Computed values

electron-impact ion-pair formation from gas-phase BCl(NH2) giving B(NH2)⁺ and Cl⁻ | CCSD(T)//ωB97X-D3(BJ) (remark: not checked against measurements) | reaction threshold energy from thermochemistry at 0 K: 9.15 eV
the aqueous cleavage of the Si-Cl bond of Si(SiH3)3-Cl (a cluster model of silicon after a halogen's etch) by F⁻, 6 further explicit waters, etchant at 1 mol/L, associative path | ωB97M-V/C-PCM//B3LYP-D4 (remark: this method missed its lab check; rough, as its top isn't a saddle) | effective activation Gibbs energy at 25 °C (maximum rise above the lowest preceding minimum, reactants included): 38.3 kJ mol⁻¹ | lg(k/s⁻¹) per bond from Eyring theory at 25 °C and c(etchant) = 1 mol/L: 6.1
amorphous multicomponent oxide with In, Ga and Zn cations in a mole ratio of 2:1:1, O atom (bonded to 4 In; 3.94 Å from the defect) at an O vacancy (charge +2; the missing O was bonded to 3 In and 1 Zn; nearest metals In at 2.4 Å, Zn at 2.5 Å, In at 2.6 Å, In at 2.6 Å and In at 3.4 Å) | LAK on r²SCAN geometries (remark: such values missed their lab check; a learned potential made the glass) | NQCC C_Q for ¹⁷O: 2.05 MHz
neutral O atom interacting with a neutral I atom in vacuum, lowest electronic state found, positive if the I end is positive | scalar-relativistic r²SCAN | net electric dipole at a pair distance of 1.8 Å: 2.27 D
amorphous MoO3 with 4.1 OH per nm² (a model of molybdenum's native oxide), reaction Ru(tmm)(CO)3 → Ru(tmm)(CO)2* + CO (Ru(tmm)(CO)3 = tricarbonyl(trimethylenemethane)ruthenium) at a full inhibitor layer of 3-hexyne (bound by hexyne + H* → C6H11*; 2.7 per nm²), 1.46 nm² cell, gas at 10 Pa | transition-state theory on rev-vdW-DF2//r²SCAN+rVV10 (remark: not checked against measurements; an unconfirmed saddle; one patch of a glass that a learned potential made; with estimated vibrations) | log10 of the net turnover frequency in s⁻¹ at 150 °C, neglecting competing reactions: -19.2 | log10 of the net turnover frequency in s⁻¹ at 250 °C, neglecting competing reactions: -15.6 | log10 of the net turnover frequency in s⁻¹ at 350 °C, neglecting competing reactions: -13.1
isolated Ir adatom at the B-type step (triangular microfacet) on Ru(0001) | transition-state theory on PBEsol (remark: the same calculation in r2SCAN+rVV10 missed its lab check on barriers) | terrace diffusion hop rate per path at 25 °C: 85 s⁻¹ | terrace diffusion hop rate per path at 100 °C: 11000 s⁻¹ | terrace diffusion hop rate per path at 250 °C: 2.8e+06 s⁻¹ | terrace diffusion hop rate per path at 400 °C: 6.1e+07 s⁻¹
the reaction CH3* → CH2* + H* on Mo(110) | RPBE//rev-vdW-DF2 (remark: not checked against measurements) | surface reaction energy ΔE, each adsorbate in its own cell: -0.20 eV
Cd3In (space group Pm-3m), r2SCAN structure | r²SCAN with spin–orbit coupling + Boltzmann transport with a constant mean free path (remark: not checked against measurements; the lattice has imaginary phonons at 295 K in one or more functionals) | three-axis-averaged transverse orbital Δρ/ρ(0) at Bℓ = 100 T nm (ℓ the mean free path): 2.4 % | three-axis-averaged transverse orbital Δρ/ρ(0) at Bℓ = 1000 T nm (ℓ the mean free path): 51 % | orbital Δρ/ρ (B ∥ I, three-axis average, Bℓ = 100 T nm): 1.9 % | orbital Δρ/ρ (B ∥ I, three-axis average, Bℓ = 1000 T nm): 35 %
gas-phase reaction MoF6 + Si(NH2)4 → Mo(NH2)F5 + SiF(NH2)3, second reactant: a molecular model of an amino group; surface modeled: silicon nitride | transition-state theory with Eckart tunneling on r²SCAN-D4//ωB97X-D3(BJ) (remark: not checked against measurements) | log10 of the high-pressure-limit rate constant (cm³ molecule⁻¹ s⁻¹) at 100 °C: -18.0 | log10 of the high-pressure-limit rate constant (cm³ molecule⁻¹ s⁻¹) at 200 °C: -17.5 | log10 of the high-pressure-limit rate constant (cm³ molecule⁻¹ s⁻¹) at 300 °C: -17.2 | log10 of the high-pressure-limit rate constant (cm³ molecule⁻¹ s⁻¹) at 400 °C: -16.9
surface reaction WF6(ads) + SiI3(ads) → WF5(ads) + SiFI3(ads) on Si-terminated tetragonal WSi2(112) | RPBE//rev-vdW-DF2 (remark: this method puts whole depositions too far uphill) | surface reaction energy ΔE, each adsorbate in its own cell: 0.44 eV
the reaction SiClI3* → SiClI2* + I* on Si-terminated ZrSi2(021) (axes c < a < b) | harmonic transition-state theory on r²SCAN+rVV10//rev-vdW-DF2 (remark: the same calculation in rev-vdW-DF2 missed its lab check on barriers; the path may rise further; only an estimate, as no saddle converged) | log10 kf(200 °C) in s⁻¹: 13.0 | log10 kf(300 °C) in s⁻¹: 12.9 | log10 kf(400 °C) in s⁻¹: 12.7 | log10(k_rev/s⁻¹) at 300 °C, per site at unit coverages: -5.0 | log10 of the reaction probability per incident gas molecule at 300 °C: 0.0
neutral Sb atom interacting with a neutral Lu atom in vacuum, lowest electronic state found, positive if the Lu end is positive | scalar-relativistic r²SCAN | net electric dipole at a pair distance of 0.9 Å: 5.73 D | net electric dipole at a pair distance of 1 Å: 5.60 D | net electric dipole at a pair distance of 1.1 Å: 5.37 D | net electric dipole at a pair distance of 1.2 Å: 2.59 D | net electric dipole at a pair distance of 1.3 Å: 2.63 D | net electric dipole at a pair distance of 1.4 Å: 2.51 D